- amorphous SiBCN containing 8 atomic percent hydrogen (modeled as Si28B24N54C8H10), one NO molecule, guest in the most stable position of one cell, its centre 2.62 Å from the nearest atom of the empty glass, nearest guest–host pair O–H at 2.24 Å: r2SCAN on r2SCAN+rVV10 geometries (remark: not checked against measurements; the glass is a bond-switching model; the search can miss sites where the gas takes an electron or reacts; for the intact gas, which may also react with the glass; a structure isn't fully relaxed; another electronic state may be lower) incorporation energy E_inc (free-gas reference, negative means bound) -0.19 eV
- orthorhombic TiSi2 (Cmcm), cobalt-for-titanium substitution: optB86b-vdW on r2SCAN geometries (remark: not checked against measurements) solution energy of Co relative to bulk Co and bulk Ti 2.33 eV